Simulation summary

- Cu in Fm-3m, kink in the B step (close-packed, with a triangular microfacet) on the (111) surface, unreconstructed, from the vicinal (17 19 9) surface with kinks 11.4 Å apart and terraces 7.3 Å wide: DFT (PBEsol) (remark: the same calculation in r2SCAN+rVV10 missed its lab check; not converged with the slab's thickness or the k-mesh) kink formation energy 146 meV, mean distance between thermal kinks (estimated at 25 °C for independent kinks) 38 nm, mean distance between thermal kinks (estimated at 200 °C for independent kinks) 4.8 nm, mean distance between thermal kinks (estimated at 400 °C for independent kinks) 1.8 nm